Crystal & Symmetry & System & Theory & Remark & Result \\
\hline
NaCrF6 & Fm-3m & on the lattice of NaMoF6 & DFT (PBEsol) & - & spin polarisation near the Fermi level 100 %; largest spin moment on one atom 0.974 μB \\
Au$_7$CoSi$_2$ & No. 139 & - & DFT (PBEsol) & doubtful & spin polarisation near the Fermi level -53.15 % \\
Cr$_2$HfN$_5$Ti$_2$ & No. 166 & - & DFT-LDA & not the ground state; doubtful & spin polarisation near the Fermi level 3.33 % \\
MnPd$_3$ & No. 194 & - & r2SCAN+rVV10 & doubtful & spin polarisation near the Fermi level -53.92 % \\
Al$_2$CdMn & No. 139 & - & DFT (PBEsol) & not the ground state; doubtful & spin polarisation near the Fermi level 17.23 %; magnetocrystalline anisotropy (positive for an easy axis) -0.039 meV/atom \\
Ge$_3$MoRu$_4$ & No. 139 & - & SCAN & doubtful & spin polarisation near the Fermi level 62.49 % \\
F$_4$Gd$_3$S$_2$ & No. 139 & +3% uniaxial strain along [001] & DFT (PBEsol) & - & spin polarisation near the Fermi level -97.89 %; largest spin moment on one atom 6.777 μB; energy relative to the unstrained cell 4.952 meV/atom; uniaxial stress, positive in tension 3.287 GPa \\
Ca$_6$CrO$_7$S & No. 216 & - & MS-PBEl & - & spin polarisation near the Fermi level 99.94 %; largest spin moment on one atom 2.115 μB \\
Fe$_5$MnPt$_4$ & No. 47 & - & DFT (PBEsol) & - & spin polarisation near the Fermi level -13.58 %; largest spin moment on one atom 2.886 μB \\
Ag$_2$Cu$_2$O$_3$ & No. 141 & - & DFT (r2SCAN) & - & spin polarisation near the Fermi level 11.00 % \\
Fr2CuF5 & P4/mmm & - & mBEEF & - & spin polarisation near the Fermi level 70.59 %; largest spin moment on one atom 1.105 μB \\
AsAuC$_2$Mn$_4$ & No. 187 & - & DFT (PBEsol) & - & spin polarisation near the Fermi level -46.18 %; shear modulus (Hill average) 88.56 GPa; Young's modulus (Hill average) 232.1 GPa; elastic constant C11 319.3 GPa; elastic constant C12 131.2 GPa; elastic constant C13 156.0 GPa \\
CrIr$_9$V$_2$ & No. 123 & - & DFT (PBEsol) & - & spin polarisation near the Fermi level 23.29 %; shear modulus (Hill average) 240.8 GPa; Young's modulus (Hill average) 588.0 GPa; elastic constant C11 594.2 GPa; elastic constant C12 228.6 GPa; elastic constant C13 230.7 GPa \\
Co$_6$Fe$_2$NiSc$_3$ & No. 166 & - & DFT (PBEsol) & - & spin polarisation near the Fermi level -36.55 %; largest spin moment on one atom 2.149 μB \\
CmPt$_2$ & No. 227 & - & DFT (PBEsol) & doubtful & spin polarisation near the Fermi level -5.76 % \\
AgTlVF6 & F-43m & -1.5% biaxial strain in the (111) plane & DFT (r2SCAN) & - & spin polarisation near the Fermi level 100 %; largest spin moment on one atom 1.021 μB; mean in-plane stress, positive in tension -0.325 GPa \\